Formula	Symmetry	System	Method	Remark	Result
Ru5 V3	Pbam, No. 55	(100) face, t_film = 5.2 Å	HSE06	-	calculated bandgap 0.00 eV
Ag1 Al5 Ga1	P4/mmm, No. 123	neutral Al_{i}, pure-element reservoirs, 28-atom supercell	PBEsol+D3(BJ)	doubtful: it includes the strain energy of another functional's geometry	E_f -0.47 eV
ordered Al0.25In0.75Br3	C2, No. 5	-	r²SCAN+D3(BJ)	-	ΔHf -1.28 eV atom⁻¹
Fe1 Ta6 V1	I4/mmm, No. 139	neutral Ta_{Fe}, 32-atom supercell	PBEsol	-	density of states within about 0.4 eV of the Fermi energy 1.099 states/eV per atom
Al1 As2 In3 N2	Cm, No. 8	(010) face, t_film = 3.6 Å	PET-MAD-S 1.6 (machine-learned potential)	-	surface energy per unit area 0.38 J/m2
Nb1 Pt2 Si2 Ta1	Pmn21, No. 31	-	PET-OMat-S (machine-learned potential)	-	polycrystalline shear wave velocity 2.578 km s⁻¹; elastic Debye temperature θD 345.9 K
Pt2 Sc1 Si2	P4/nmm, No. 129	(100) face, t_film = 9.7 Å	r²SCAN	-	mean distance to the closest neighbouring atom 2.485 angstrom; slab thickness between the outermost nuclei 8.511 angstrom; shortest nearest-neighbor distance 2.314 angstrom
Ca1 Ga5 Pd1 Pt1	Imm2, No. 44	(100) face, t_film = 9.8 Å	r²SCAN	-	workfunction 4.17 eV
Ag1 Mn1 O2	C2/m, No. 12	(010) face, t_film = 8.6 Å	HSE06	not the ground state	mean distance to the closest neighbouring atom 1.961 angstrom; slab thickness between the outermost nuclei 7.283 angstrom; shortest nearest-neighbor distance 1.888 angstrom
Ag4 Au1 Pd1	C2/m, No. 12	(010) face, t_film = 4.1 Å	LDA	doubtful: it includes the strain energy of another functional's geometry	surface energy per unit area 1.60 J/m2
Al1 Hf2	I4/mcm, No. 140	(100) face, t_film = 6.8 Å	r²SCAN	-	density of states within about 0.2 eV of the Fermi energy 0.732 states/eV per atom
Cu1 Mo1 Ti2	P4/mmm, No. 123	-	PBEsol	-	volume 14.7 Å³/atom
Ga2 In1 Y5	Fmmm, No. 69	Hg_{In}, 1-in-4 replacement	r²SCAN	-	energy of substitution 0.31 eV
Co1 Ge1 Hf1	P4/nmm, No. 129	neutral v_{Ge}, 24-atom supercell	LDA	-	density of states within about 0.4 eV of the Fermi energy 0.750 states/eV per atom
Sc3TaCo4	P4/mmm	neutral Sc-on-Ta antisite, 32-atom cell	r²SCAN	-	average outward displacement of the defect's nearest neighbors 0.060 angstrom; max. displacement of host atoms 0.062 angstrom
Lu2 O7 Si2	P21/c, No. 14	-	PBEsol	doubtful	orientationally averaged effective hole mass (harmonic average) 1.811 m₀
Ga2 Mg1 O4	R3m, No. 160	-	r²SCAN	-	volume 10.2 Å³/atom
pyrite-type GeN2	Pa-3	-	r²SCAN	-	ΔHf 0.19 eV atom⁻¹
chalcopyrite ZnSnAs2	-	Au_{Zn}, 1-in-8 replacement	HSE06	doubtful: it includes the strain energy of another functional's geometry	energy of substitution 1.44 eV
PuBr3	Cmcm	-	optPBE-vdW	-	net spin moment 1.25 μ_B/atom
Al5 Co1 Cu3 Ni1	P4mm, No. 99	(110) face, t_film = 4.1 Å	PBEsol	-	net spin moment 0.03 μ_B/atom
Ga2 Sn3 Sr3	P21/m, No. 11	In_{Sn} (9-fold site), 1-in-12 replacement	r²SCAN	-	energy of substitution 0.27 eV
L12 TiPt3	-	-	HSE12	-	density of states within about 0.4 eV of the Fermi energy 0.274 states/eV per atom
Ca2Pd2Al4SiGe	Amm2	-	PBEsol	-	longitudinal sound speed in the polycrystalline material 5.852 km s⁻¹; polycrystalline shear wave velocity 3.288 km s⁻¹; elastic Debye temperature θD 412.3 K
BaGe2As2	P42mc	Te substituting for As, 1 in 16	r²SCAN	-	energy of substitution 0.41 eV
In5 N6 Sc1	P3m1, No. 156	neutral v_{In} (site 5 of 5), pure-element reservoirs, 36-atom supercell	PBEsol	-	E_f 6.69 eV
As1 Ga1 In1 Sb1	Pmn21, No. 31	neutral v_{Ga}, pure-element reservoirs, 32-atom supercell	r²SCAN	-	E_f 2.86 eV
LaBiO4	C2/c	(001) surface, 10.3 Å film	LDA	-	calculated lowest direct band-gap energy E_dir 0.891 eV
Ge1 Sc4 Te3	Cmmm, No. 65	I_{Te} (site 2 of 2), 1-in-12 replacement	PBEsol	-	density of states within about 0.4 eV of the Fermi energy 0.506 states/eV per atom
S5 Te1 Zr3	P31m, No. 157	nanosheet, 2-layer stack	HSE06+D3	-	valence band maximum below the vacuum level 6.45 eV
Al2 Ga1 In1 N4	Amm2, No. 38	neutral v_{In}, 32-atom supercell	HSE06	doubtful	calculated largest spacing between adjacent energy levels near the Fermi level 0.805 eV
Zr4AuGe	P4/mcc	-	PET-OMat-S (machine-learned potential)	-	frequency of the lowest Γ-point optical mode (negative values denote imaginary frequencies) 61.55 cm-1